{"formula": "perovskite BaTiO₃ with 1 Ba replaced by Na and 1 O by F in a supercell of 8 formula units", "case": "lowest-energy ordering found, stress-free Cm structure, pseudocubic setting with a ≤ b ≤ c, clamped single-domain response at 0 K", "xc": "LDA", "remark": "the same calculation in r2SCAN+rVV10 missed its lab check; functionals give different space groups; seems to include a switch that may be irreversible; the cell is polar, so this may be a frozen ferroelectric's response", "ΔD/(ε_0 ΔE) along a between E = ±1 MV/cm": 229, "change in a-axis polarization from 0 to 1 MV/cm for the field polarity with the smaller response [μC/cm²]": 8.44, "energy stored per unit volume at 1 MV/cm along a, in the less easily polarised sense [J/cm³]": 3.55, "ΔP_a at E = 1 MV/cm (softer polarity) [μC/cm²]": 31.99, "a-axis stored energy density U at 1 MV/cm for the softer polarity [J/cm³]": 6.13}
{"formula": "clean Ag(111)", "case": "ordered monolayer of the carboxylic acid C12H24O2 (R-COOH → RCOO* + ½ H2, R = undecyl), 3.97 × 10¹⁴ molecules/cm², 2 per cell", "xc": "rev-vdW-DF2", "N_gauche in the tails [per cell]": 0, "mean number of adsorbate–substrate bonds [per molecule]": 2.5, "average O–Ag bond length (molecule–surface) [angstrom]": 2.32}